First-principles data

Calculations on the reaction of HF with Si(OH)(SiH$_3$)$_2$(SnH$_3$) in water to give SiF(OH)(SiH$_3$)(SnH$_3$) and SiH$_4$ (undissociated molecules at 1 mol/L in pure water, no explicit solvent) with DLPNO-CCSD(T)/CBS//B3LYP-D4 plus ωB97M-V/SMD solvation (remark: checked against only a few measurements; the continuum hydrates HF too weakly) yield a ΔG$_{rxn}$ at 25 °C of -123.6 kJ/mol. With r2SCAN-D4/SMD//B3LYP-D4, we obtain for the reaction of H$_2$O with GeH$_2$(SiH$_3$)$_2$ in water to give H$_2$ and GeH(OH)(SiH$_3$)$_2$ (undissociated molecules at 1 mol/L in pure water, no explicit solvent) (remark: checked against only a few measurements) a ΔG$_{rxn}$ at 25 °C of 6.6 kJ/mol. Calculations on the reaction of HF with GeH$_2$(OH)(SnH$_3$) in water to give GeH$_2$F(OH) and SnH$_4$ (undissociated molecules at 1 mol/L in pure water, no explicit solvent) with ωB97M-V/C-PCM//B3LYP-D4 (remark: checked against only a few measurements) yield a ΔG$_{rxn}$ at 25 °C of -38.1 kJ/mol. Calculations on the aqueous reaction CH3COOH + Ga(OH)2(OGa(OH)2(H2O))(H2O) → Ga(OH)2(OC(O)(CH3))(H2O) + Ga(OH)3(H2O) (undissociated molecules at 1 mol/L in pure water, no explicit solvent) with r2SCAN-D4/SMD//B3LYP-D4 (remark: checked against only a few measurements) yield a ΔG$_{rxn}$ at 25 °C of 25.2 kJ/mol. Calculations on the reaction of NH$_3$ with GeH$_2$(GeH$_3$)$_2$ in water to give GeH$_4$ and GeH$_2$(NH$_2$)(GeH$_3$) (undissociated molecules at 1 mol/L in pure water, no explicit solvent) with ωB97M-V/C-PCM//B3LYP-D4 (remark: checked against only a few measurements) yield a ΔG$_{rxn}$ at 25 °C of 38.5 kJ/mol. With ωB97M-V/SMD//B3LYP-D4, we obtain for the reaction of CH$_3$C(O)OOH with Si$_2$H$_6$ in water to give CH$_3$COOH and SiH$_3$(OSiH$_3$) (undissociated molecules at 1 mol/L in pure water, no explicit solvent) (remark: checked against only a few measurements) a ΔG$_{rxn}$ at 25 °C of -506.0 kJ/mol and an electronic energy change of the reaction of -512.0 kJ/mol. Calculations on the reaction of CH$_3$C(O)OOH with SiF$_2$(SiH$_3$)$_2$ in water to give CH$_3$COOH and SiF$_2$(SiH$_3$)(OSiH$_3$) (undissociated molecules at 1 mol/L in pure water, no explicit solvent) with LC-ωPBE-D3(BJ)/SMD//B3LYP-D4 (remark: checked against only a few measurements) yield a ΔG$_{rxn}$ at 25 °C of -543.3 kJ/mol. With r2SCAN-D4/SMD//B3LYP-D4, we obtain for the aq. reaction yielding SiH$_3$(NH$_2$) + Si(NH$_2$)$_3$(OS(O)$_2$(OH)) from Si(NH$_2$)$_3$(NHSiH$_3$) + H$_2$SO$_4$ (undissociated molecules at 1 mol/L in pure water, no explicit solvent) (remark: checked against only a few measurements) a ΔG$_{rxn}$ at 25 °C of -121.5 kJ/mol.